Calculated properties

tetragonal ZrSnO<sub>4</sub> in I4<sub>1</sub>/amd by MACE-MPA-0+D3(BJ) (machine-learned potential) → heat of formation -2.48 eV/atom
TaNbW<sub>2</sub>S<sub>8</sub>, point defect Ta<sub>W</sub><sup>0</sup> in a sheet, supercell size: 36 atoms by rev-vdW-DF2 → electronic density of states near the Fermi level (within about 0.4 eV) 0.428 states/eV per atom
zinc-blende SiSn, point defect Va<sub>Sn</sub><sup>0</sup>, supercell size: 32 atoms by RPBE (remark: doubtful) → net μ<sub>spin</sub> per cell 0.397 μB, maximum atom-resolved spin moment 0.034 μB
γ-Y2Si2O7 in P21/c, (010) surface, 10.8 Å film by DFT (PBEsol) → calculated minimum direct band gap 4.202 eV